{"compound": "m-hafnium(IV) oxide", "system": "substitutional vanadium impurity at the Hf site, charge 0, spin 1/2, about C1 symmetry, nucleus: Hf with 7 O at 2.03 to 2.26 Å, 3.19 Å from the atom with the most spin", "method": "DD-PBE0 on HSE06 geometries", "remark": "hardly checked against measurements for such a metal; the isotropic part lacks core polarization", "isotropic hyperfine coupling constant of ¹⁷⁷Hf [MHz]": 8.99, "axial part (A∥ − A_iso)/2 of the ¹⁷⁷Hf hyperfine tensor [MHz]": 0.41}